Calculated properties

Crystal  System  Method  Remark  Smallest-magnitude principal value of the ²⁹Si hyperfine tensor [MHz]  Middle principal silicon-29 HFC value by magnitude [MHz]  ²⁹Si principal hyperfine coupling constant of largest magnitude [MHz]
Si (elemental silicon)  Sb_Si–C_Si pair, charge 0, spin 1/2, about C3v symmetry, nucleus: Si with 4 Si at 2.35 to 2.37 Å, 5.63 Å from the atom with the most spin, mean of 3 alike  DFT-HSE06  the isotropic part lacks core polarization  -19.4  -19.7  -22.1